Calculated properties

Formula; Space group; Theory; Result
Ir₅Rh₄Ni; P4/mmm; r2SCAN meta-GGA; "Ni–Ir nearest-neighbor distance 2.57 angstrom; Ir–Ir nearest-neighbor distance 2.70 angstrom; Rh–Rh nearest-neighbor distance 2.70 angstrom"
Ga₃Pt₂Y; C2/m; r2SCAN meta-GGA; "Pt–Ga nearest-neighbor distance 2.45 angstrom; Ga–Ga nearest-neighbor distance 2.51 angstrom; Y–Pt nearest-neighbor distance 3.04 angstrom; Y–Ga nearest-neighbor distance 3.09 angstrom"
InRbCs₂P₂; Ibam; r2SCAN+rVV10; "In–P nearest-neighbor distance 2.65 angstrom; Rb–P nearest-neighbor distance 3.35 angstrom; Cs–P nearest-neighbor distance 3.51 angstrom"
YCuIn; Pmma; r2SCAN meta-GGA; "Cu–Cu nearest-neighbor distance 2.50 angstrom; Cu–In nearest-neighbor distance 2.70 angstrom; Y–Cu nearest-neighbor distance 2.94 angstrom"
AmZn3P3; Cmcm; r2SCAN meta-GGA; "Zn–P nearest-neighbor distance 2.31 angstrom; Am–P nearest-neighbor distance 2.86 angstrom"
InBa₃Sb₃; Cmce; r2SCAN+rVV10; "In–Sb nearest-neighbor distance 2.85 angstrom; Ba–In nearest-neighbor distance 3.45 angstrom; Ba–Sb nearest-neighbor distance 3.52 angstrom"
PdMgSc; I4mm; r2SCAN meta-GGA; "Sc–Pd nearest-neighbor distance 2.78 angstrom; Mg–Pd nearest-neighbor distance 2.84 angstrom"
LaSrS₂F; P4/nmm; r2SCAN meta-GGA; "Sr–F nearest-neighbor distance 2.49 angstrom; La–S nearest-neighbor distance 2.61 angstrom"